{"formula": "α-cristobalite SiO2(101) with 4.9 single silanols per nm²", "case": "adsorbed product of the step O-Ru(C5H5)(CO)2* + H2O → O-Ru(OH)(CO)2* + CpH (earlier: RuCpEt(CO)2 binds at O-H and loses Et as C2H6), coverage 0.61 per nm²", "xc": "r2SCAN on r2SCAN+rVV10 geometries", "remark": "the product may have lower forms", "shift of the vacuum level by the adsorbate (relative to the adsorbate-free surface) [eV]": -0.32}
{"formula": "InGaZnO4 in the amorphous phase", "case": "Zn atom (bonded to 4 O; 3.94 Å from the defect) at interstitial H (charge -1; as H on metal; nearest metals In at 1.8 Å, Zn at 2.0 Å, In at 2.2 Å, In at 2.7 Å and Zn at 2.8 Å)", "xc": "r2SCAN meta-GGA", "remark": "such values missed their lab check; a learned potential made the glass; usually not the lowest form at this charge", "quadrupole coupling C_Q of ⁶⁷Zn [MHz]": -29.2, "field-gradient asymmetry η": 0.49}
{"formula": "a free-standing (101) film of 3 cation layers cut from tetragonal (P42/nmc) HfO2", "case": "indexed on a 3.6 × 3.6 × 5.2 Å cell, with 4 H2O taken up on each face per 45 Å² cell", "xc": "r2SCAN+rVV10", "remark": "not checked against measurements; it may have no barrier to the lower form; sensitive to the arrangement of H; only metastable; the k-mesh can miss a band edge", "electron affinity (from the bulk band edge, mean of both faces) [eV]": 0.57}
{"formula": "Si(100)-(2×1), with one H on each dimer atom", "case": "C atom (in C5H9O2; bonded to H, O and 2 C) of reacted acetylacetone (enol) (turned into C5H9O2 (with H from the slab, on Si)), coverage 0.85 per nm²", "xc": "PBEsol ΔSCF on r2SCAN+rVV10 geometries", "remark": "other products may be lower", "core-level C 1s binding energy (from the vacuum level of the adsorbate-free surface, calibrated to one measured line) [eV]": 290.93}